[DFT-PBEsol] 4H-SiC (P63mc), Ir on C's site, 4H polytype, quasi-cubic (k) C site, charge -1, Ir relaxed off the site (remark: from a small supercell, whose images affect the defect strongly): d(Ir–Si) for the 3 closest Si neighboring Ir or its starting site = 2.23 angstrom, Ir–Si stretching force constant for the 3 nearest Si atoms among the neighbors of Ir and of its initial site = 14.8 eV/Å², distance r(Ir–Si) to the 4th nearest Si (counting atoms neighbouring Ir or its site before relaxation) = 2.26 angstrom, stretching constant k(Ir–Si) for the 4th nearest Si among atoms neighboring Ir or its starting site = 14.8 eV/Å²